compound, space group, system, theory, remark, E_f [eV atom⁻¹]
Ba3Rh3Cu2IrSn6, F222, -, r2SCAN+SOC, doubtful: it includes the strain energy of another functional's geometry, -0.49
GeSeTe, P21/m, "sheet, 1 layer", r2SCAN+rVV10, -, 0.03
Hf2WGa3, R-3m, -, HSE06, -, -0.37
Au1 In1 Zr1, P63/mmc, -, r2SCAN, -, -0.50
TiMoN, I41md, -, LDA, doubtful: it includes the strain energy of another functional's geometry, -1.10
Hg2ZnS3, Cmc21, -, optB88-vdW, doubtful: it includes the strain energy of another functional's geometry, -0.46
Hf2Bi3Sb3, Cm, -, PET-OMat-S (machine-learned potential), -, -0.12
Gd1 Se2 Tl1, R-3m, -, PBEsol, -, -1.37